| compound | symmetry | system | theory | remark | result | measured |
|---|---|---|---|---|---|---|
| Sr2Bi2O5 | Pnma | Cd substituting for Bi (site 2 of 2), 1 in 8 | r2SCAN+D3(BJ)-ATM | - | theoretical max. energy gap near E_F 2.151 eV; theoretical ε(lowest unoccupied) − ε(highest occupied) 0.000 eV | - |
| Sb4Te3 | R-3m, no. 166 | antimony-site aluminum (6-fold site), 1 out of 16 | PBE0 | doubtful | theoretical max. energy gap near E_F 0.526 eV; theoretical ε(lowest unoccupied) − ε(highest occupied) 0.526 eV | - |
| MgZrIrAl | F-43m | Ga substituting for Al, 25% Ga | r2SCAN | - | theoretical max. energy gap near E_F 1.099 eV; theoretical ε(lowest unoccupied) − ε(highest occupied) 1.099 eV | - |
| CaAl2O4 | P21/m | Nb substituting for Ca, 1 in 4 | r2SCAN+D3(BJ)-ATM | - | theoretical max. energy gap near E_F 3.352 eV; theoretical ε(lowest unoccupied) − ε(highest occupied) 0.621 eV | - |
| K2NiF4-type Ba2ZrO4 | - | zirconium-site tin, 1 out of 5 | HSE06 | - | theoretical max. energy gap near E_F 4.966 eV; theoretical ε(lowest unoccupied) − ε(highest occupied) 4.966 eV | - |
| CuZn2P2O8 | P-1, no. 2 | neutral vacancy on the oxygen sublattice (site 3 of 4), 26-site supercell | DD-RSH-CAM | doubtful | theoretical max. energy gap near E_F 5.574 eV | - |
| potassium lithium rhodium oxide (K2Li2RhO4) | C2/m, no. 12 | - | HSE06 | doubtful | theoretical max. energy gap near E_F 1.199 eV | - |
| galena (PbS) | - | - | vdW-DF-cx | - | theoretical max. energy gap near E_F 0.418 eV; theoretical ε(lowest unoccupied) − ε(highest occupied) 0.418 eV | band gap 0.4 eV (298 K) |